{"formula": "chlorinated monoclinic HfO2(-111), with 2.3 terminal Cl and 6.9 bridging Cl per nm²", "case": "reaction Cl* + MoF6 → F* + MoF5Cl, 1.31 nm² cell, gas at 10 Pa", "xc": "transition-state theory on optB88-vdW//r²SCAN+rVV10", "remark": "not checked against measurements; includes the strain of a crowded layer", "log10 k_des (k_des in s⁻¹) for the gaseous product at 250 °C": 13.0}